formula & system & theory & remark & ionisation energy (mean of both faces) [eV] & electron affinity (mean of both faces) [eV] & calculated band gap (counting any surface states) [eV] \\
\hline
free-standing (001) slab of antipolar orthorhombic (Pbca) ZrO2 with 6 cation layers & Miller indices referred to a 10.1 × 5.3 × 5.1 Å cell, under -3% biaxial strain, clean surfaces & one-shot HSE06 on r2SCAN+rVV10 orbitals and geometries & not checked against measurements; the k-mesh can miss a band edge & 7.57 & 2.63 & 4.94 \\
free-standing HfO2 slab (parent phase: monoclinic P21/c, orientation: (001), cation layers: 6) & adsorbate-free (2 × 1) surface unit cell & r2SCAN+rVV10 & not checked against measurements; the k-mesh can miss a band edge & 7.40 & 3.22 & 4.18 \\
a free-standing (100) film of 5 cation layers cut from tetragonal (P42/nmc) Hf0.5Zr0.5O2 & indexed on a 3.6 × 3.6 × 5.2 Å cell, Hf and Zr in alternate planes, bare & HSE06 on r2SCAN+rVV10 geometries & not checked against measurements; the k-mesh can miss a band edge & 6.11 & 1.49 & 4.62 \\